Computed values

We ran HSE06 on Pd on Ge's site in rutile GeO2 (P42/mnm) (charge -1, spin 1/2, about C2h symmetry, nucleus: O with 3 Ge at 1.84 to 1.90 Å, 4.4 Å from the atom with the most spin, mean of 2 alike) and found that its smallest-magnitude principal value of the ¹⁷O hyperfine tensor is -17.2 MHz, its ¹⁷O HFC principal value A_ii (second largest in magnitude) is -17.3 MHz, its largest-magnitude principal value of the ¹⁷O hyperfine tensor is -22.9 MHz and its core correction A_1c to the ¹⁷O Fermi-contact hyperfine coupling is 1.07 MHz.

When substitutional Au (Pt site) at the 1/2⟨110⟩ dislocation of 60° character in platinum (Fm-3m, No. 225) (slip vector 1/2⟨110⟩ on (111), line sense along ⟨110⟩, one defect per 8.3 Å of dislocation length) is calculated with RPBE on PBEsol geometries (remark: the same calculation in r2SCAN missed its lab check in other metals), the segregation energy to the dislocation, sign chosen so that positive means attraction is 0.25 eV.

We ran rev-vdW-DF2 on the band of the antisymmetric Si-N stretch of NH2 bonded to two Si (one mode per cell) at the reacting site before the step N-MoCl4* + NH3 → N-MoCl3(NH2)* + HCl (earlier: MoCl5 binds at N-H and loses Cl as HCl; one surface proton had also moved) on β-phase Si3N4 (0001) surface with areal densities of 6.0 NH2/nm² and 6.0 NH/nm² (cell area 1.5 nm²) and found that its mean length of the bonds involved in the stretch is 1.841 Å.

We ran LAK on r2SCAN geometries on an O atom (of a hydroxyl; neighbours Zn at 2.05 Å (which has 4 O), Zn at 2.12 Å (5 O), Zn at 2.13 Å (5 O); H at 0.965 Å; 0.97 Å from the defect) at interstitial H (charge -1; as a hydroxyl; nearest metals Zn at 2.5 Å, Zn at 2.5 Å, In at 2.7 Å, Zn at 2.7 Å and Zn at 2.8 Å) in amorphous indium gallium zinc oxide with an atomic ratio of In:Ga:Zn = 1:1:4 (remark: such values missed their lab check; a learned potential made the glass; metals trap two of the electrons, and in HSE06 such forms are almost never as stable as charge +1; includes a lasting rearrangement of the glass) and found that its ¹⁷O NMR quadrupolar coupling parameter C_Q is -7.65 MHz and its EFG asymmetry parameter η is 0.31.

We ran r2SCAN+rVV10 on Cu(100)-supported Mn4 cluster (minimum-energy surface-parallel geometry) and found that its minimum Mn–Mn distance within the cluster is 2.71 Å, its shortest distance to a surface Cu atom is 2.49 Å, its cluster net charge from Bader analysis is 1.57 e, its Hirshfeld-partitioned net spin moment on the supported cluster is 0.0 μB and its E_adh (vs. isolated cluster at its as-adsorbed geometry, positive if bound) is 9.40 eV.

We ran r2SCAN+rVV10 on a shorted capacitor of wurtzite Zn0.67Mg0.33O (0001) between Zr(0001) electrodes (8 cation planes thick, ordered alloy with zigzag chains of the rarer cation, hcp Zr strained to fit the film, single domain, at the interface that the polarization points toward) (remark: not checked against measurements; an interface reacted; the film reconstructed here) and found that its 2D density of Mg(film)···Zr(electrode) close contacts is 14.7 per nm², its min. contact length (film Mg to electrode Zr) is 3.23 Å and its mean contact distance d(Mg_film–Zr_electrode) is 3.42 Å.

We ran RPBE on diffusion of the pair of substitutional Ag and a vacancy on Si sites along the (114)[1-10] symmetric tilt grain boundary in C11b WSi2 (remark: not checked against measurements; may be too low, as the bulk's cell is small) and found that its segregation energy of the defect from the WSi2 lattice interior (negative = trapped at the boundary) is -3.56 eV.

We ran transition-state theory on r2SCAN+rVV10 on the reaction O-H* + Si2Cl6 + H2O → O-Si(SiCl3)Cl2* + HCl + H2O (first ligand exchange; SiCl3 = trichlorosilyl) on (101) surface of α-cristobalite SiO2 with 4.9 Q³ silanols per nm² (1.63 nm² supercell) (remark: this method missed its lab check on barriers; the products lie above the transition state) and found that its decadic logarithm of the unimolecular rate constant (s⁻¹) for reaction of the adsorbed complex at 100 °C is 4.1, its decadic logarithm of the unimolecular rate constant (s⁻¹) for reaction of the adsorbed complex at 200 °C is 5.5, its decadic logarithm of the unimolecular rate constant (s⁻¹) for reaction of the adsorbed complex at 300 °C is 6.4 and its decadic logarithm of the unimolecular rate constant (s⁻¹) for reaction of the adsorbed complex at 400 °C is 7.0.

When the reaction Zr(NH2)* + 3 F* → ZrF3(NH2)(g) at the added Zr atom (originally bonded to 6 F) on β-ZrF4(100) + 1 ZrF4 unit (1.54 nm² surface cell) is calculated with r2SCAN+rVV10 (remark: not checked against measurements), the desorption energy (E_des) of the etch product is 2.54 eV.

When Sb substituting for Ti in titanium monosilicide (Pnma, No. 62) (chemical potentials bounded by the elemental phases or spontaneous vacancy formation, competing compounds not considered) is calculated with optB86b-vdW on r2SCAN geometries (remark: not checked against measurements), the solution energy of Sb under Ti-rich conditions, relative to bulk Sb is 4.92 eV and the solution energy of Sb under Si-rich conditions, relative to bulk Sb is 3.38 eV.

When SiMe3(NMe2) adsorbed on bare anatase TiO2(001) (adsorbed as the whole molecule, 0.78 per square nanometre) is calculated with r2SCAN+rVV10 (remark: the clean slab may have lower forms; the real surface's reconstruction is left out), the surface distortion energy is 0.45 eV, the adsorbate strain energy (distortion/interaction analysis) is 0.34 eV, the adsorbate-surface interaction energy E_int at the adsorbed geometry is -2.87 eV and the nonlocal dispersion contribution to the adsorption energy is -0.58 eV.

When a C atom (bonded to 1 O at 1.47 Å and 3 Si at 1.93 to 1.98 Å; 2.5 Å from the defect's centre; 0.6 Å into the 4H-SiC from the interface at the C face (000-1) of 4H-SiC) at interstitial H (charge +1; 2.3 Å into the 4H-SiC from the interface at the C face (000-1) of 4H-SiC) in a stack of nitrided SiO2 on the polar faces of 4H-SiC is calculated with r2SCAN ΔSCF on HSE06 geometries (remark: atoms' shifts narrowly missed their lab check; one small model of the interface; not converged with the cell's size), the C 1s binding energy minus its average over interior sites of the 4H-SiC without the defect is 2.91 eV.

We ran PBEsol on HSE06 geometries on C on Al's site next to C on Al's site in alpha-Al2O3 (R-3c) (charge +3, spin 1/2, about C1 symmetry, nucleus: Al with 5 O at 1.82 to 1.99 Å, 1.99 Å from the atom with the most spin) and found that its quadrupole coupling constant C_Q(²⁷Al) is 7.71 MHz and its net unpaired spin inside the atomic Voronoi polyhedron is -0.004 electrons.

When gaseous (CH2SiH3)2 (name: 1,4-disilabutane) is calculated with G0W0@ωB97X-D3(BJ)//ωB97X-D3(BJ), the binding energy of the occupied level numbered 7 from the HOMO, degenerate sets counted once is 15.8 eV, the binding energy of the occupied level numbered 8 from the HOMO, degenerate sets counted once is 17.5 eV and the binding energy of the occupied level numbered 9 from the HOMO, degenerate sets counted once is 17.9 eV.

We ran HSE06 on Ni substituting for Si in zinc-blende SiGe (F-43m, No. 216) (an ordered alloy, charge -2, spin 1, about C3v symmetry, nucleus: Si with 4 Ge at 2.37 to 2.41 Å, 3.84 Å from the atom with the most spin, mean of 3 alike) and found that its net unpaired spin inside the atomic Voronoi polyhedron is 0.015 electrons, its s-projected spin magnetization within the atom's PAW sphere is 0.002 electrons and its p-orbital spin population in the atom's PAW sphere is 0.007 electrons.

We ran HSE06 on the Mg–W complex (Mg_Hf–W_Hf) in hafnium zirconate (Pc, No. 7) (polar orthorhombic phase, Hf and Zr in alternate (001) planes, charge +1, spin 1/2, about C1 symmetry, nucleus: O with 2 Zr at 2.06 to 2.18 Å, 1 Hf at 2.07 Å and 1 Mg at 2.38 Å, 2.81 Å from the atom with the most spin) and found that its p-orbital spin population in the atom's PAW sphere is 0.019 electrons.

When the Ca–vacancy complex (Ca_Ga–V_Ga) in β-gallia (C2/m, No. 12) (Ga sites with 4 O ligands, mean bond length 1.84 Å, and 4 O ligands, mean bond length 1.84 Å, net spin moment 3 μB when the charge is +3 and 4 μB when it is +2) is calculated with DD-r2SCAN (remark: it has rearranged away from the named sites; the same atoms are lower as another defect; the spin is unsure; one charge is never the lowest (negative U)), the configuration coordinate displacement ΔQ for the +3/+2 transition is 4.48 amu^½ Å and the largest single-atom relaxation between charge states +3 and +2 is 0.70 Å.

We ran harmonic transition-state theory on RPBE//rev-vdW-DF2 on the reaction NiI* → Ni* + I* on Al-terminated NiAl(100) and found that its log10(k_1/s⁻¹), forward step, T = 200 °C is 9.3, its log10(k_1/s⁻¹), forward step, T = 300 °C is 9.8, its log10(k_1/s⁻¹), forward step, T = 400 °C is 10.2 and its log10 of the site-normalized backward rate constant in s⁻¹ at unit coverages, 300 °C is 10.5.

When the aqueous cleavage of the Si-Si bond of Si(SiH3)F2-SiH3 (a cluster model of silicon) by OH⁻ (no further explicit waters, etchant at 1 mol/L, associative path) is calculated with ωB97M-V/C-PCM//B3LYP-D4 (remark: this method missed its lab check; with so few waters the separated reactants lie too high, so the etchant seems too reactive), the relative Gibbs energy of the pre-reactive complex (25 °C, separated reactants as zero) is 19.7 kJ mol⁻¹, the relative free energy ΔG of the adduct IM1 at 25 °C (separated reactants taken as zero) is -142.0 kJ mol⁻¹, the ΔG‡ of TS2 (Si–Si scission, 25 °C) measured from the separated reactants is -110.8 kJ mol⁻¹, the free energy of intermediate 2, with the bond cleaved and a new group on the centre, relative to the isolated reactants at 25 °C is -122.9 kJ mol⁻¹ and the free energy of the product complex with respect to the isolated reactants at 25 °C is -208.6 kJ mol⁻¹.

We ran LAK on r2SCAN geometries on a Ga atom (bonded to 4 O; 3.64 Å from the defect) at an O vacancy holding one H (charge +1; as H on metal; the missing O was bonded to 2 In and 1 Ga; nearest metals Ga at 1.7 Å, In at 2.2 Å, In at 2.3 Å, In at 3.6 Å and In at 3.7 Å) in amorphous indium-gallium oxide (1:1 In:Ga) (remark: such values missed their lab check; a learned potential made the glass; the sign means little, as η is near 1) and found that its quadrupole interaction constant C_Q of the ⁷¹Ga nucleus is -19.0 MHz.

We ran ωB97M-V/SMD//B3LYP-D4 on the transition state in the aqueous cleavage of the Si-O bond of Si(CH3)2-O in the ring Si(CH3)2O(SiH2O)3 (a cluster model of a low-k organosilicate) by HF with H3O⁺ (3 further explicit waters, etchant at 1 mol/L, its parts already together, direct path with no adduct; at this point: Si-F forms, Si-O breaks and 3 H transfers) and found that its Wiberg bond index of the Si–O bond to the leaving group is 0.39, its IAO charge on the central Si atom is 1.68 e, its leaving-oxygen IAO charge is -0.94 e and its Wiberg bond index of the forming Si–F bond is 0.36.

When the second transition state (TS2) on the pathway in which HF2⁻ attacks Si(GeH3)(OH)F-GeH3 (a cluster representing SiGe) in water and breaks its Si–Ge bond (3 further explicit waters, etchant at 1 mol/L, associative path; at this point: Si-Ge breaks) is calculated with B3LYP-D4/C-PCM (remark: the vibrations don't confirm a saddle), the Si–Ge(leaving group) distance is 3.414 Å and the abs(ν_imag) is 22 cm⁻¹.

We ran r2SCAN+rVV10 on rev-vdW-DF2 geometries on an ordered monolayer of the carboxylic acid C7H6O2 (R-COOH → RCOO* + H*, R = phenyl, H* on a surface anion) on bare (10-10)-oriented AlN surface (molecular coverage 4.32 nm⁻², 2 per periodic cell) (remark: not checked against measurements) and found that its energy of reaction per attached molecule starting from the unfunctionalised substrate and the gas (negative if downhill) is -4.58 eV.

We ran r2SCAN on HSE06 geometries on the Li–Sc complex (Li_Ga–Sc_Ga) in gallium mononitride (charge 0, spin 1, about Cs symmetry, nucleus: Li with 4 N at 1.93 to 2.22 Å, part of the defect, 2.22 Å from the atom with the most spin) and found that its ⁷Li isotropic hyperfine coupling constant is -8.16 MHz, its anisotropic ⁷Li hyperfine constant b (A∥ = a + 2b) is -1.27 MHz, its ⁷Li quadrupole coupling constant (QCC) is 0.33 MHz and its net unpaired spin inside the atomic Voronoi polyhedron is 0.048 electrons.